{"formula": "HfO2", "sg": "Pca21", "case": "Si on Hf's site next to a vacancy of O, charge -1, spin 1/2, on the O site with 3 Hf at a mean 2.10 Å, about C1 symmetry, nucleus: Hf with 7 O at 2.07 to 2.26 Å, 3.15 Å from the atom with the most spin", "xc": "DD-PBE0 on HSE06 geometries", "remark": "the electron may be partly the host's own; the isotropic part lacks core polarization", "isotropic ¹⁷⁷Hf hyperfine coupling a [MHz]": -2.29, "axial ¹⁷⁷Hf hyperfine coupling b (A∥ = a + 2b) [MHz]": 2.16}
{"formula": "low-cristobalite SiO₂(101) carrying 4.9 single (Q³) SiOH groups per 100 Å²", "case": "reaction O-Sn(NMe2)2(OH)* + H2O → O-Sn(NMe2)(OH)2* + HNMe2 (co-reactant's ligand exchange; following O-H* + Sn(NMe2)4 → O-Sn(NMe2)3* + HNMe2 and then O-Sn(NMe2)3* + H2O → O-Sn(NMe2)2(OH)* + HNMe2; the grafted Sn is bonded to one O of the surface), simulation cell of area 1.63 nm²", "xc": "transition-state theory on RPBE//r2SCAN+rVV10", "remark": "r2SCAN+rVV10 missed its lab check on barriers", "log10 of the rate of crossing the barrier in s⁻¹ (from the gas at 1 Torr, per free site, 100 °C)": -2.7, "log10 of the rate of crossing the barrier in s⁻¹ (from the gas at 1 Torr, per free site, 200 °C)": -2.1, "log10 of the rate of crossing the barrier in s⁻¹ (from the gas at 1 Torr, per free site, 300 °C)": -1.7, "log10 of the rate of crossing the barrier in s⁻¹ (from the gas at 1 Torr, per free site, 400 °C)": -1.4, "log10 of the rate constant of crossing the barrier in s⁻¹ (from the adsorbed state, 100 °C)": 4.1, "log10 of the rate constant of crossing the barrier in s⁻¹ (from the adsorbed state, 200 °C)": 5.7}